Calculated properties

When an interstitial O atom close to the interface between SiO2 and 4H-SiC(1-100) (bonded to 1 C + 1 Si at q = +1 and to 2 Si at q = -2, 4H-SiC, 0.0 Å from interface 2) is calculated with DFT-HSE06 (remark: one site in one model; shallow levels aren't counted; the defect moves or rebonds away from this site), the most stable defect charge state at the valence-band edge of 4H-SiC is 0.00 e and the stable defect charge in the n-type limit (EF = E_CBM) of 4H-SiC is -2 e.